DFT results

Zr5GeN8 in I-4, tetragonal by TM → calculated band gap Eg 0.81 eV